DFT results

We ran r2SCAN on PBEsol geometries on randomly distributed substitutional Mo on Si sites in trimolybdenum silicide (Mo$_{3}$Si) in Pm$\bar{3}$n (Si-site fraction 12%, overall site fraction 3.1/100) and found that its density of states at the Fermi level is 0.50 states/(eV atom).
When a freestanding 4.12-nm-thick (0001)-oriented thin film of tungsten carbide (WC) in P$\bar{6}$m2 (29 atomic planes, top and bottom surfaces terminated by tungsten) is calculated with DFT (r2SCAN), the density of states at the Fermi level is 0.149 states/(eV atom).
We ran DFT (r2SCAN) on a freestanding 0.54-nm-thick (010)-oriented thin film of platinum silicide (PtSi) in Pnma (3-atomic-layer-thick film) and found that its density of states at the Fermi level is 0.323 states/(eV atom).
We ran r2SCAN on PBEsol geometries on TiSi$_{2}$ in amorphous form (amorphized by a melt-quench cycle) (remark: a learned potential made the glass) and found that its density of states at the Fermi level is 0.46 states/(eV atom) and its energy above the Fddd crystal is 0.266 eV/atom.